1. MgGa2SiAs4 (I-42m), As vacancy: r2SCAN with HSE06 band edges full width at half maximum of the emission band at room temperature for hole capture at charge 0 0.35 eV